| formula | space group | method | a-axis lattice constant [Å] | b lattice parameter [Å] | c [Å] | density ρ [g/cm3] | average nearest-neighbor distance [Å] |
|---|---|---|---|---|---|---|---|
| InGaAl₃N₅ | Imm2, no. 44 | r2SCAN | 3.190 | 3.190 | 22.65 | 4.833 | 1.930 |